Calculated properties

Q: What does MACE-MPA-0 (machine-learned potential) give for V$_2$Al$_2$O$_7$ (C2/c)?
A: The atomic volume is 11.8 Å^3/atom.

Task: estimate the HSE06 hybrid DFT result for Al$_2$Ga$_2$Ag$_3$CuTe$_8$ (C2).
Answer: atomic volume 29.9 Å^3/atom

Q: What does HSE06 hybrid DFT give for Al$_4$CdSbAsP$_2$Se (Pm)?
A: The atomic volume is 24.0 Å^3/atom.

Task: estimate the DFT (PBEsol) result for Mg2Y3Au3Zn (Amm2).
Answer: atomic volume 21.3 Å^3/atom